DFT results

Within LDA, Li1 Mg1 Pd1 Sb1 (F-43m) (compare: mixture) is found to have a calculated LDA band gap of 0.00 eV.